Computed values

The (100) face of Rb2Ba2Mg7Ga4F24 (space group #227) was studied in r²SCAN (remark: perhaps lowered by a distortion), where its surface energy per unit area equals 0.54 J/m².
Within r²SCAN, the (113) face of barium palladium antimonide (BaPd4Sb4) (space group #63) is found to have a surface energy per unit area of 0.44 J/m².
The (111) face of L12 ScAl3 was studied in r²SCAN, where its surface energy per unit area equals 1.35 J/m².
The (10-12) face of AlB2-type BaGa2 was studied in r2SCAN+rVV10, where its surface energy per unit area equals 0.94 J/m².
Within r²SCAN, the (001) face of gallium zirconium oxide (Ga4Zr3O12) (space group #12) is found to have a surface energy per unit area of 1.03 J/m².
The (11-23) surface of Fe8Al18Si5 (space group R-3) (no spin) was studied in r²SCAN (remark: perhaps lowered by a distortion), where its surface energy per unit area equals 1.67 J/m².
The (210) surface of Na6MgCl8 (space group Fm-3m) was studied in r²SCAN, where its surface energy per unit area equals 0.32 J/m².
Within r²SCAN, the (11-1) face of Cs4PrDy2BiSeS7 (space group #8) is found to have a surface energy per unit area of 0.31 J/m².
Within r2SCAN+rVV10, the (211) face of NaSrGe2O6 (space group #225) is found to have a surface energy per unit area of 0.93 J/m².
The (201) face of gallium tin oxide (Ga8Sn2O15) (space group #15) was studied in r²SCAN, where its surface energy per unit area equals 0.15 J/m².
Within r²SCAN, the (10-13) face of potassium fluoride (KF) (space group #194) is found to have a surface energy per unit area of 0.39 J/m².
Within r2SCAN+rVV10, the (10-17) face of silver magnesium cadmium selenide (Ag2Mg2CdSe4) (space group #166) is found to have a surface energy per unit area of 0.51 J/m².
The (010) surface of MgCd2S3 (space group Cmc21) was studied in r²SCAN, where its surface energy per unit area equals 0.49 J/m².
The (411) face of Ta5SiSb2 (space group #140) was studied in r2SCAN+rVV10 (remark: perhaps lowered by a distortion), where its surface energy per unit area equals 1.94 J/m².
The (110) surface of CoN (space group F-43m) was studied in r2SCAN+rVV10, where its surface energy per unit area equals 1.79 J/m².
The (331) surface of Sr2AgSb (space group Fm-3m) was studied in r2SCAN+rVV10, where its surface energy per unit area equals 0.69 J/m².